harmonic transition-state theory on optB88-vdW//rev-vdW-DF2 run on reaction Ru(CH2CHCHCH2)(PhEt)* → Ru(CH2CHCHCH)(PhEt)* + H* on Ru(0001), PhEt: ethylbenzene (remark: the same calculation in rev-vdW-DF2 missed its lab check on barriers; a bond is so stretched that an adsorbate may be little more than its pieces) finished: log10 of the forward rate constant in s⁻¹ at 200 °C = 7.9, log10 of the forward rate constant in s⁻¹ at 300 °C = 8.8, log10 of the forward rate constant in s⁻¹ at 400 °C = 9.3
harmonic transition-state theory on optB88-vdW//rev-vdW-DF2 run on Mo(C6H6)(CO)(a) → Mo(CO)(a) + C6H6(a) on the molybdenum (110) surface (remark: the same calculation in rev-vdW-DF2 missed its lab check on barriers; an adsorbate's ring lies on the surface, and has nearly left its metal; close to its periodic image, so may depend on the cell's size) finished: log10 of the forward rate constant in s⁻¹ at 200 °C = 5.9, log10 of the forward rate constant in s⁻¹ at 300 °C = 7.2, log10 of the forward rate constant in s⁻¹ at 400 °C = 8.1
harmonic transition-state theory on r²SCAN+rVV10//rev-vdW-DF2 run on conversion of surface-bound cyclo[CH2CH2CHCHCH2CHCHCH] to cyclo[CH2CHCHCH2CHCHCHCH] by O adatoms, with OH* as co-product, on Rh(100) (remark: the same calculation in rev-vdW-DF2 missed its lab check on barriers) finished: log10 of the forward rate constant in s⁻¹ at 200 °C, per site at unit coverages = 3.8, log10 of the forward rate constant in s⁻¹ at 300 °C, per site at unit coverages = 5.3, log10 of the forward rate constant in s⁻¹ at 400 °C, per site at unit coverages = 6.4, log10 of the backward rate constant in site⁻¹ s⁻¹ at 300 °C and unit coverages = -0.6
harmonic transition-state theory on rev-vdW-DF2 run on the reaction Ir(CH2CHCH2)(CO)3* → Ir(CH2CHCH)(CO)3* + H* on Ir(211) precovered with 7.7 NH per nm², 1.82 nm² cell (remark: this method missed its lab check on clean surfaces' barriers; an adsorbed state may be short-lived; it may split as it lands; the barrier may be far too high, as the path may not begin at the reactant's lowest pose; the barrier may be far too high, as the top wasn't joined to the reactant; no saddle, as the path falls straight to the products; may be too fast, as any rise to the separated fragments isn't counted; further bonds break past the saddle) finished: log10 of the forward rate constant in s⁻¹ at 200 °C = 2.6, log10 of the forward rate constant in s⁻¹ at 300 °C = 4.4, log10 of the forward rate constant in s⁻¹ at 400 °C = 5.7